Calculations on a short-circuited RuO₂(100)/Hf₀.₅Zr₀.₅O₂(001)/RuO₂(100) capacitor with a polar Pca2_1 film and O-terminated electrodes (8 cation planes thick, ordered alloy, rutile RuO2 strained to fit the film, abrupt single-domain model, polarization counted from cubic fluorite, with 1/2 O added and 1/2 H added for each outermost cation at its top interface, polarized away from the top interface) with RPBE on r2SCAN+rVV10 geometries (remark: not checked against measurements; sensitive to spin; the film became distorted at an interface; sensitive to spin in the reference capacitor; the reference film became distorted at an interface) yield a shift in the top-electrode electron injection barrier, referenced to the stoichiometric interface of 0.12 eV.
With PBEsol with a finer k-mesh on r2SCAN+rVV10 geometries, we obtain for a shorted capacitor of polar (Pca21) Hf0.5Zr0.5O2 (001) on Ti-ended TiN(111) and under Al(111) (8 cation planes thick, ordered alloy, rock-salt TiN and fcc Al strained to fit the film, abrupt single-domain model, polarization counted from cubic fluorite, at the top electrode) (remark: the same calculation in r2SCAN+rVV10 missed its lab check; the top electrode is strained by up to 6.9%; an electrode reconstructed; includes any change in the interface's bonding) an n-type SBH difference between polarization states (away from minus toward the electrode) of -0.42 eV.
With rev-vdW-DF2, we obtain for CH₃CH(CH₃)NCHCHNC(CH₃)CH₃ adsorbed on the (010) surface of NiSi with mixed Ni/Si termination (lattice parameters b < a < c) a total net Bader charge summed over the adsorbate atoms of -1.94 e, an adsorbate-induced work function change, one adsorbate per 1.73 nm² of -0.73 eV and an ω_max of the adsorbate (harmonic) of 3111 cm⁻¹.
With r2SCAN+rVV10//rev-vdW-DF2, we obtain for adsorbed SiF₃ on Co/Si-terminated CoSi₂(110) (remark: the same calculation in rev-vdW-DF2 missed its lab check) a formation energy referenced to gas-phase HF, SiH₄ and H₂ of -5.01 eV.